DFT results

Si-doped Σ9 (114)[11̄0] symmetric tilt grain boundary in bcc W, replacing W at the most open boundary site, coverage of one solute atom per 0.85 nm²
functional: r2SCAN meta-GGA
remark: this method missed its lab check
segregation energy from a substitutional site in bulk W (negative if bound): 0.00 eV

F at the coherent interface of W(001) with TiN(001), most stable interstitial site, 0.80 nm² per solute atom, 1:1 coincidence of surface unit cells, 0° in-plane rotation, strain in TiN of 5.9% and 5.9%
functional: r2SCAN meta-GGA
remark: not checked against measurements; an idealized interface, with no sites tried inside the TiN; a lower, rearranged form isn't counted
segregation energy from a substitutional site in bulk W (negative if bound): -2.11 eV